Computed values

We ran r2SCAN+rVV10 on ZnEt2 adsorbed on GaN(0001), with H on three in four of the top Ga atoms (coverage 0.95 per nm², intact) (remark: partly dissociated, with a bond stretched by over 18%; the slab has an unscreened polarization field; at best metastable, as a reacted form is lower in r2SCAN+rVV10; a bond of the surface opens) and found that its minimum Zn-Ga distance between adsorbate Zn and surface Ga is 2.63 angstrom, its minimum C-Ga distance between adsorbate C and surface Ga is 2.10 angstrom, its minimum Zn-H distance between adsorbate Zn and surface H is 1.66 angstrom, its largest change in Zn-C bond length on adsorption is 0.381 angstrom and its largest change in C-H bond length on adsorption is 0.018 angstrom.